First-principles data

Formula	Space group	Case	Method	Remark	Result
NaTaOCl4	C2/m	sheet, 1-layer-thick film	HSE06+D3	-	calculated VBM–CBM gap 4.22 eV
Cu2TiTe3	-	sheet	DFT (PBEsol)	-	electronic density of states near the Fermi level (within about 0.4 eV) 0.345 states/eV per atom
BaLaAgS3	C2/m	V_Ag⁰, 36-atom simulation cell, with respect to the elemental phases	MS1	doubtful: it includes the strain energy of another functional's geometry	formation energy E_f 0.59 eV
MgZnHg2SeTe3	Pmm2	-	DFT (PBEsol)	-	average volume per atom 30.9 Å³ per atom